Simulation summary

According to ωB97M-V//ωB97X-D3(BJ), the gas-phase reaction SiCl(OH)⁻ → Si(OH) + Cl⁻ (remark: not checked against measurements) has a fragmentation energy at 0 K of 1.48 eV. According to ωB97M-V//ωB97X-D3(BJ), the gas-phase dissociation SeMe⁺ → Se⁺ + CH3 (remark: not checked against measurements) has a fragmentation energy at 0 K of 3.56 eV. According to ωB97M-V//ωB97X-D3(BJ), the gas-phase dissociation Si(NCO)⁺ → Si⁺ + NCO (remark: not checked against measurements) has a fragmentation energy at 0 K of 5.88 eV. According to ωB97M-V//ωB97X-D3(BJ), the gas-phase dissociation SnF2(NH2)2⁻ → SnF(NH2)2 + F⁻ (remark: not checked against measurements) has a fragmentation energy at 0 K of 2.71 eV. At the ωB97M-V//ωB97X-D3(BJ) level, V(O)H<sub>2</sub>⁺(g) dissociating from its rearranged geometry to VH<sub>2</sub>(g) and O⁺(g) (remark: not checked against measurements; unsure, as CCSD(T) disagrees) shows a fragmentation energy at 0 K of 12.42 eV. At the ωB97M-V//ωB97X-D3(BJ) level, the gas-phase dissociation WO2(OEt)2⁻ → WO(OEt)2 + O⁻ (remark: not checked against measurements) shows a fragmentation energy at 0 K of 6.25 eV. According to ωB97M-V//ωB97X-D3(BJ), the gas-phase dissociation InCl2(dmae)⁻ → InCl(dmae) + Cl⁻ (dmae: 2-dimethylaminoethoxo) (remark: not checked against measurements) has a fragmentation energy at 0 K of 1.72 eV. At the ωB97M-V//ωB97X-D3(BJ) level, the reaction BBrI<sub>2</sub>⁺(g, rearranged) → BI<sub>2</sub>⁺(g) + Br(g) (remark: not checked against measurements) shows a fragmentation energy at 0 K of 1.60 eV. At the ωB97M-V//ωB97X-D3(BJ) level, the gas-phase dissociation ZrF4(NMe3)⁻ → ZrF4⁻ + NMe3 (remark: not checked against measurements; the ion is at best metastable; a dipole-bound anion wouldn't show in this basis) shows a fragmentation energy at 0 K of 0.44 eV. According to ωB97M-V//ωB97X-D3(BJ), AuH⁺ → H⁺ + Au (gas phase) (remark: not checked against measurements) has a fragmentation energy at 0 K of 6.47 eV. According to ωB97M-V//ωB97X-D3(BJ), the gas-phase dissociation Cl2O⁻ (much stretched) → ClO + Cl⁻ (remark: not checked against measurements) has a fragmentation energy at 0 K of 0.36 eV. At the ωB97M-V//ωB97X-D3(BJ) level, Ru(CO)<sub>3</sub>(OH<sub>2</sub>)⁻(g, loosely bound complex) → Ru(CO)<sub>2</sub>(OH<sub>2</sub>)⁻(g) + CO(g) (remark: not checked against measurements) shows a fragmentation energy at 0 K of 1.85 eV. According to ωB97M-V//ωB97X-D3(BJ), the gas-phase dissociation C5Me5⁻ → C9H12⁻ (SMILES CC1=C(C)C(C)=C(C)[C]1) + CH3 (parent molecule: pentamethylcyclopentadienyl radical) (remark: not checked against measurements) has a fragmentation energy at 0 K of 4.48 eV. According to ωB97M-V//ωB97X-D3(BJ), the gas-phase dissociation TiCl(OH)⁻ → TiCl⁻ + OH (remark: not checked against measurements) has a fragmentation energy at 0 K of 4.99 eV. According to ωB97M-V//ωB97X-D3(BJ), gas-phase elimination of the OCH<sub>2</sub>CF<sub>3</sub>⁻ anion from ZnCl(OCH<sub>2</sub>CF<sub>3</sub>)⁻ to leave ZnCl (remark: not checked against measurements) has a fragmentation energy at 0 K of 2.37 eV. According to ωB97M-V//ωB97X-D3(BJ), the gas-phase dissociation Mg(NH2)(OtBu)⁻ → Mg(NH2)⁻ + OtBu (remark: not checked against measurements) has a fragmentation energy at 0 K of 3.34 eV. At the ωB97M-V//ωB97X-D3(BJ) level, the gas-phase dissociation ZrCl3(NMe2)⁺ → ZrCl3 + NMe2⁺ (remark: not checked against measurements; a structure keeps a stray imaginary mode; a ground state's spin is unsure; the ion is taken intact, though it has a lower isomer) shows a fragmentation energy at 0 K of 4.09 eV. According to ωB97M-V//ωB97X-D3(BJ), gas-phase elimination of the SiH<sub>3</sub>⁻ anion from Ge(SiH<sub>3</sub>)<sub>4</sub>⁻ to leave Ge(SiH<sub>3</sub>)<sub>3</sub> (remark: not checked against measurements) has a fragmentation energy at 0 K of 1.75 eV. At the ωB97M-V//ωB97X-D3(BJ) level, the gas-phase dissociation GaMe(OH)2⁻ → GaMe(OH)⁻ + OH (remark: not checked against measurements) shows a fragmentation energy at 0 K of 3.23 eV. At the ωB97M-V//ωB97X-D3(BJ) level, gas-phase elimination of the NH<sub>2</sub>⁻ anion from InF(NH<sub>2</sub>)⁻ to leave InF (remark: not checked against measurements) shows a fragmentation energy at 0 K of 2.55 eV. According to ωB97M-V//ωB97X-D3(BJ), the gas-phase dissociation GeH2Br2⁻ → GeHBr2 + H⁻ (remark: not checked against measurements) has a fragmentation energy at 0 K of 3.80 eV. At the ωB97M-V//ωB97X-D3(BJ) level, the gas-phase dissociation Co(SiH3)(CO)2⁻ → Co(CO)2⁻ + SiH3 (remark: not checked against measurements; a ground state's spin is unsure; spin-contaminated) shows a fragmentation energy at 0 K of 3.04 eV. At the ωB97M-V//ωB97X-D3(BJ) level, the gas-phase dissociation BrCN⁺ → CBr⁺ + N (parent molecule: cyanogen bromide) (remark: not checked against measurements) shows a fragmentation energy at 0 K of 5.14 eV. At the ωB97M-V//ωB97X-D3(BJ) level, the gas-phase dissociation Te(NCO)2⁻ → Te(NCO)⁻ + NCO (remark: not checked against measurements) shows a fragmentation energy at 0 K of 2.64 eV.